DFT results

formula & system & functional & remark & result \\
\hline
P at the Σ27 (115)[1-10] symmetric tilt grain boundary in fcc Cu & 1.0 solute atoms per nm² & DFT-r2SCAN & this method missed its lab check; may depend on the cell's size & impurity segregation energy at its preferred segregation site, relative to its preferred site in bulk copper (negative if bound) -0.28 eV \\
platinum diffusion along the CSL heterointerface of Cu(111) and β-phase Si₃N₄(0001) & matched at 9:1 surface cells, rotated by 0°, Si3N4 strained by -0.3% and -0.3% & DFT-r2SCAN & this method missed its lab check; an idealized interface & E_seg relative to the most stable bulk Cu site (negative = bound) -0.17 eV \\
Sn diffusion along the coincidence interface of Cu(111) with bcc Ta(110) & matched at 14:10 surface cells, rotated by 10.2°, Ta strained by 3.1% and -2.7% & DFT-r2SCAN & this method missed its lab check; an idealized interface & E_seg relative to the most stable bulk Cu site (negative = bound) -0.49 eV \\
diffusion of Ag along the Cu(111)–α-Al₂O₃(0001) coincidence boundary, Al₂O₃ being Al-terminated & matched at 13:4 surface cells, rotated by 13.9°, Al2O3 strained by -4.2% and -4.2% & DFT-r2SCAN & this method missed its lab check; an idealized interface; metastable, as the host can rebuild around the defect; the cell's two interfaces act on each other across the thin layer & E_seg relative to the most stable bulk Cu site (negative = bound) -0.66 eV \\
Mg migration along the Ti-terminated Cu(111)/TiN(111) coincidence interface & matched at 4:3 surface cells, rotated by 30°, TiN strained by -2.4% and -2.4% & DFT-PBEsol & the same calculation in r2SCAN missed its lab check; an idealized interface & E_seg relative to the most stable bulk Cu site (negative = bound) -0.02 eV \\
H diffusion along the coincidence interface between Cu (111) and Ti (0001) & matched at 4:3 surface cells, rotated by 30°, Ti strained by -0.6% and -0.6% & DFT-r2SCAN & this method missed its lab check; an idealized interface; the defect probably lies lower away from the interface & E_seg relative to the most stable bulk Cu site (negative = bound) -0.71 eV \\
H interface diffusion at the Cu(111) ∥ α-quartz SiO₂(0001) CSL interface (O-terminated) & matched at 4:1 surface cells, rotated by 0°, SiO2 strained by 2.8% and 2.8% & DFT-r2SCAN & this method missed its lab check; an idealized interface & E_seg relative to the most stable bulk Cu site (negative = bound) -1.07 eV \\